Simulation summary

With r2SCAN, we obtain for a Ga atom (bonded to 5 O at 1.89 to 2.14 Å) in amorphous In-Ga oxide (In:Ga = 1:1) (defect-free, quenched sample 4) (remark: such values missed their lab check; a learned potential made the glass) a ⁷¹Ga quadrupole coupling constant (C_Q) of -18.0 MHz and a quadrupole asymmetry parameter η of 0.68. Calculations on a Ga atom (bonded to 4 O; 3.70 Å from the defect) at interstitial H (charge -1; as H on metal; nearest metals Zn at 1.6 Å, Zn at 1.7 Å, In at 3.2 Å, In at 3.2 Å and Ga at 3.3 Å) in InGaZnO4 in the amorphous state with r2SCAN (remark: such values missed their lab check; a learned potential made the glass; usually not the lowest form at this charge) yield a ⁷¹Ga quadrupole coupling constant (C_Q) of 23.0 MHz and a quadrupole asymmetry parameter η of 0.79. With HSE06 on r2SCAN geometries, we obtain for a Ga atom (bonded to 6 O; 3.79 Å from the defect) at interstitial H (charge +1; as a hydroxyl; nearest metals Zn at 2.2 Å, Ga at 2.4 Å, Zn at 2.4 Å, In at 2.6 Å and In at 2.8 Å) in a-In–Ga–Zn–O with cation ratio In:Ga:Zn = 2:1:1 (remark: such values missed their lab check; a learned potential made the glass) a ⁷¹Ga quadrupole coupling constant (C_Q) of 9.1 MHz. With r2SCAN, we obtain for a Ga atom (bonded to 4 O; 3.07 Å from the defect) at an O vacancy holding two H (charge +2; as one H on metal and a hydroxyl; the missing O was bonded to 3 Ga; nearest metals Ga at 1.8 Å, Ga at 1.9 Å, Ga at 2.4 Å, Ga at 3.1 Å and Ga at 3.5 Å) in amorphous Ga2O3 (remark: such values missed their lab check; a learned potential made the glass) a ⁷¹Ga quadrupole coupling constant (C_Q) of 27.1 MHz and a quadrupole asymmetry parameter η of 0.42.